Computed values

crystal, system, method, remark, binding energy offset of the tin 3d5/2 photoemission peak from the substrate's own peak [eV], Sn 3d5/2 initial-state shift vs. the substrate line [eV], ΔBE_final(Sn 3d5/2) vs. substrate peak [eV]
"hydroxylated rutile SnO2(110) slab, 4.7 terminal OH and 4.7 μ-OH per nm²", "surface Sn atom (bonded to 5 O, and to O of the adsorbate; 2.0 Å below the adsorbate-free surface's top heavy atom) beside the adsorbed product of the step OH* + CF3COOH → O2CCF3* + H2O, 0.78 nm⁻² coverage", r²SCAN ΔSCF on r²SCAN+rVV10 geometries, "its lab check passed, but had no case like this; the product may have lower forms", 0.31, 0.17, 0.14